DFT results

Within PBE, orthorhombic MnCrNi2As2 (Pmm2) (m/n superlattice, m = 1, n = 1) is found to have a near-Fermi-level density of states (DOS, window half-width ≈ 0.4 eV) of 0.687 states/eV per atom, a spin polarization near the Fermi level of -14.91 % and a highest spin moment of any atom of 2.339 μ_B.

trigonal ordered TaSn0.5Si0.5C2 (P3m1) (m/n superlattice, m = 1, n = 1) was studied in SCAN, where its near-Fermi-level density of states (DOS, window half-width ≈ 0.4 eV) equals 0.305 states/eV per atom.

Within PBEsol, orthorhombic CoCuGaAs (Pmn2_1) is found to have a near-Fermi-level density of states (DOS, window half-width ≈ 0.4 eV) of 0.447 states/eV per atom.

Within r2SCAN, Ni2Pt2GeSi3 (Pm) (2 + 2 superlattice) is found to have a near-Fermi-level density of states (DOS, window half-width ≈ 0.4 eV) of 0.263 states/eV per atom.

orthorhombic Fe2CoPt3NiRh (Pmm2) (m/n superlattice, m = 1, n = 1) was studied in PBEsol, where its near-Fermi-level density of states (DOS, window half-width ≈ 0.4 eV) equals 0.899 states/eV per atom, its spin polarization near the Fermi level equals -25.26 % and its highest spin moment of any atom equals 3.138 μ_B.

Within PBE, monoclinic ordered Ta0.5Nb0.5WGeSi3 (Pm) (m/n superlattice, m = 1, n = 1) is found to have a near-Fermi-level density of states (DOS, window half-width ≈ 0.4 eV) of 0.254 states/eV per atom.

hexagonal IrPt (P-6m2) (m/n superlattice, m = 1, n = 1) was studied in WC, where its near-Fermi-level density of states (DOS, window half-width ≈ 0.4 eV) equals 1.555 states/eV per atom.

monoclinic ordered Hf0.5Zr0.5Ta0.5Nb0.5Se4 (Pm) (m/n superlattice, m = 2, n = 2) was studied in rev-vdW-DF2, where its near-Fermi-level density of states (DOS, window half-width ≈ 0.4 eV) equals 0.436 states/eV per atom.